Calculated properties

According to DFT (r2SCAN), Sc₂ZrN (scandium zirconium nitride) [Immm] (remark: elastically unstable) has a C11 of 194 GPa, a C12 of 66.0 GPa, a C13 of 28.3 GPa, a C22 of 259 GPa, a C23 of 70.4 GPa and a C33 of 170 GPa.

According to DFT (r2SCAN), intermetallic Ta₂Nb₃Mo₂ [C2/m] has a C11 of 267 GPa, a C12 of 187 GPa, a C13 of 154 GPa, a C22 of 294 GPa, a C23 of 164 GPa and a C33 of 291 GPa.

According to DFT (r2SCAN), intermetallic Ba₁₃Mg₂ [P-1] has a C24 of -0.8 GPa, a C25 of 1.0 GPa, a C26 of -1.3 GPa, a C34 of 0.9 GPa, a C35 of -1.8 GPa and a C36 of 0.2 GPa.

According to DFT (r2SCAN), AgMg₅S₆ (silver magnesium sulfide) [C2/m] has a C11 of 129 GPa, a C12 of 51.1 GPa, a C13 of 41.8 GPa, a C22 of 142 GPa, a C23 of 55.7 GPa and a C33 of 136 GPa.

According to r²SCAN+rVV10, C₁₁H₁₄Ag₂I₃NS₂ [P-1] has a C44 of 7.8 GPa, a C55 of 4.4 GPa, a C66 of 6.7 GPa, a C14 of 0.1 GPa, a C15 of -0.3 GPa and a C16 of 0.3 GPa.

According to DFT (r2SCAN), intermetallic FeRh₆Ga [C2/m] has a C44 of 134 GPa, a C55 of 97.5 GPa, a C66 of 145 GPa, a C15 of -26.6 GPa, a C25 of -6.2 GPa and a C35 of 36.9 GPa.

According to r²SCAN+U, NaMnAs₂O₇ [C2] has a C11 of 190 GPa, a C12 of 55.8 GPa, a C13 of 79.1 GPa, a C22 of 130 GPa, a C23 of 79.8 GPa and a C33 of 169 GPa.

At the DFT (r2SCAN) level, intermetallic Y₂FeCoAl₄ [Amm2] shows a C44 of 41.6 GPa, a C55 of 50.5 GPa and a C66 of 91.3 GPa.